Cd₅Cu (Cmmm, orthorhombic) (at 2 GPa) was studied in r²SCAN, where its lattice parameter a equals 4.252 Å, its lattice constant b equals 12.58 Å, its unit-cell edge length c equals 4.275 Å, its ρ equals 9.086 g/cm³, its average nearest-neighbor distance equals 2.927 Å and its shortest Cu–neighbor distance in the first coordination shell equals 2.928 Å.